Calculated properties

Formula & Space group & Method & Average volume per atom [Å3/atom] \\
\hline
C4GeSi3 & Pm-3m & GFN1-xTB (tight binding) & 9.5 \\
GeO6Si2 & C222 & PBEsol & 14.7 \\
Cd4S3Se & P-43m & SevenNet-0 (machine-learned potential) & 27.2 \\
PtNiAl2 & P21 & PET-OMat-S (machine-learned potential) & 13.7 \\
Ge2Si6VW3 & C2/m & PET-OMAD-S (machine-learned potential) & 13.6 \\
ilmenite-type O3TiZn & R-3 & PBEsol & 10.2 \\
MoN2Zr & P-6m2 & PBEsol & 10.7 \\
As3Ga2In3Sb2 & R3m & PBE & 29.9 \\
AsGa4P3 & P-43m & LDA & 20.3 \\
TiGeSi & F222 & PBEsol & 14.7 \\
Mg4As2BrCl & P2/m & SevenNet-0 (machine-learned potential) & 23.0 \\
sulvanite-type Cu3Se4Ta & - & r²SCAN & 22.8 \\
GeSb2Te4 & R-3m & PET-OMAD-S (machine-learned potential) & 28.8 \\
ReW3 & Immm & MACE-MPA-0 (machine-learned potential) & 15.7 \\
MnFeNi & I4mm & MACE-MPA-0 (machine-learned potential) & 11.4 \\
F3Lu & P-3m1 & PET-OMAD-S (machine-learned potential) & 14.0 \\
I2LaO2Y & Imma & LDA & 23.5 \\
IrRu & P-3m1 & PBEsol & 13.7 \\
Cd8ZnHg3S2Se10 & P1 & PBE & 28.8 \\
AlIn5P6 & P31m & PET-OMAD-S (machine-learned potential) & 24.5 \\
PbSiSn2 & Cm & PET-OMat-S (machine-learned potential) & 33.7 \\
AlInGa2O6 & Cm & MACE-MPA-0 (machine-learned potential) & 11.5 \\
GeSSe & P3m1 & PBE+D3(BJ) & 20.8 \\
ScInGa2O6 & R3 & PBEsol & 10.9 \\